formula  symmetry  case  functional  remark  result
Re₀.₇₅Ru₀.₂₅  P6₃/mmc  randomly substituted solid solution  r²SCAN  -  alloy formation energy relative to the end members -45.1 meV per atom; mixing enthalpy interaction parameter -0.241 eV per shared site; density 19.04 g cm⁻³; deviation from Vegard's law, (V − V_Vegard)/V_Vegard 0.0 %
K2Ge(IO3)6  R-3  Pm on K's site  HSE06  further charges may be stable; 4f levels left out  charge-state transition level (2+/0) referenced to the VBM 3.06 eV; charge-state transition level (2+/0) under the CBM 1.47 eV
Rb₂Ag(SCN)₃  P2₁/c  (110) slab, terminated by half a plane of Ag, with Ag beneath, from the bulk band edges  HSE06  -  conduction band minimum below the vacuum level 1.74 eV
TiSn₇O₁₆  Immm  substitutional Mn impurity at the Sn site, site 2c at 0.5 0.5 0, in the growth that favours it most  r²SCAN with HSE06 band edges  -  formation energy (charge 0, Fermi level at VBM) 0.39 eV; formation energy (charge -1, Fermi level at VBM) 3.43 eV
Sc₂BiSe  R-3m  (10-14) slab, Sc-terminated, with BiSe beneath  r²SCAN  -  surface energy σ 0.45 J/m^2
Zn₃BeS₄  I-42m  -  r²SCAN with HSE06 band edges  -  Fermi-level limit for hole doping measured upward from the top of the valence band -0.21 eV; n-type Fermi-level limit below the conduction band edge 0.70 eV
KAuSe  Cmcm  Se vacancy, in the growth that favours it most  r²SCAN+rVV10 with HSE06 band edges  further charges may be stable  formation energy (charge +2, Fermi level at VBM) 2.64 eV; formation energy (charge +1, Fermi level at VBM) 1.98 eV; formation energy (charge 0, Fermi level at VBM) 1.66 eV
SiC  -  He migration by the interstitial mechanism, 3C, charge 0  RPA+ on r²SCAN's orbitals  this method missed its lab check  3D migration barrier 1.56 eV